First-principles data

Calculations on MnSnF6 in R-3 with LDA (remark: not the ground state; doubtful: it includes the strain energy of another functional's geometry) yield a ΔH_f of -2.54 eV/atom.
Calculations on BaGa2Ge2 in I4/mmm with r²SCAN yield a ΔH_f of -0.39 eV/atom.
Calculations on Ag3Au2Sn in C2 with r²SCAN-L yield a ΔH_f of -0.03 eV/atom.
Calculations on Mo3S2Se2Te2 in P3m1 with TM (remark: doubtful: it includes the strain energy of another functional's geometry) yield a ΔH_f of -0.45 eV/atom.
With LDA, we obtain for RbTlIn2Cl4 in P2/m (remark: doubtful: it includes the strain energy of another functional's geometry) a ΔH_f of -1.17 eV/atom.
Calculations on RuPdAs in F-43m with HSE yield a ΔH_f of -0.36 eV/atom.
With HSE, we obtain for In4N3P in Cm (remark: doubtful: it includes the strain energy of another functional's geometry) a ΔH_f of 0.07 eV/atom.
Calculations on BaLu2Se3 in P-3m1 with optB86b-vdW yield a ΔH_f of -1.79 eV/atom.
With rSCAN, we obtain for InGaAlN3 in P3m1 (remark: doubtful: it includes the strain energy of another functional's geometry) a ΔH_f of -0.68 eV/atom.
With r²SCAN+SOC, we obtain for Ti4MoV3C4 in R3m a ΔH_f of -0.57 eV/atom.
With GGA-PBEsol, we obtain for Ti2MoSi in Ama2 a ΔH_f of -0.53 eV/atom.
Calculations on ordered NaBa0.5Sr0.5Sb in P-4m2 with HSE yield a ΔH_f of -0.91 eV/atom.
With GGA-PBEsol, we obtain for LuB2C2 in I4/mcm a ΔH_f of -0.43 eV/atom.
Calculations on SrGaSn3 in I4mm with SOGGA11 yield a ΔH_f of -0.46 eV/atom.
Calculations on TiRuO3 in R-3 with HSE yield a ΔH_f of -2.08 eV/atom.
Calculations on Ti2WRh3 in P4/mmm with r²SCAN+SOC (remark: doubtful: it includes the strain energy of another functional's geometry) yield a ΔH_f of -0.53 eV/atom.
Calculations on ordered W0.5Mo0.5C in Pmm2 with HSE yield a ΔH_f of -0.20 eV/atom.
Calculations on MgSnZn2Te4 in C2/m with GGA-PBEsol yield a ΔH_f of -0.35 eV/atom.
With MS-PBEl, we obtain for Cu3Ir4Ge2 in P-3m1 a ΔH_f of -0.05 eV/atom.
Calculations on AgHg2GaS4 in I-42m with r²SCAN yield a ΔH_f of -0.44 eV/atom.
With r²SCAN, we obtain for Nb2V4N3 in C2 a ΔH_f of -1.02 eV/atom.
With WC, we obtain for CsGaTe2 in P-1 (remark: doubtful: it includes the strain energy of another functional's geometry) a ΔH_f of -0.69 eV/atom.
Calculations on SrYSi in I4/mmm with PET-OMAD-S (machine-learned potential) yield a ΔH_f of -0.47 eV/atom.
Calculations on NBrCl in P-1 with r²SCAN+D3(BJ) yield a ΔH_f of -0.18 eV/atom.
With optB88-vdW, we obtain for Nb2CuC in R-3m a ΔH_f of -0.29 eV/atom.
With SevenNet-0 (machine-learned potential), we obtain for Ca4RuN4 in P-1 a ΔH_f of -0.66 eV/atom.
Calculations on V5S4 in I4/m with r²SCAN yield a ΔH_f of -1.06 eV/atom.
With r²SCAN, we obtain for In2S2Te in I41md a ΔH_f of -0.66 eV/atom.
Calculations on Cs2CaThSe4 in P2/m with r²SCAN yield a ΔH_f of -1.96 eV/atom.
Calculations on ZrRuGa in P-62m with PET-OMat-S (machine-learned potential) yield a ΔH_f of -0.61 eV/atom.
Calculations on TiRhPdCu in Pmmm with HSE (remark: doubtful: it includes the strain energy of another functional's geometry) yield a ΔH_f of -0.67 eV/atom.
With WC, we obtain for TaRh2Al in Fm-3m a ΔH_f of -0.69 eV/atom.